DFT results

Compound; System; Method; Remark; Length of the new Cl-Al bond in the product [Å]
a-Al2O3 with 7.2 F/nm²; ligand transfer F* + AlCl3 → Cl* + AlFCl2, which hands Cl to a top Al atom (originally bonded to 2 O and 2 F), 1.11 nm² cell; r2SCAN+rVV10; "one patch of a glass that a learned potential made; the surface is metastable, as it has a lower form"; 2.08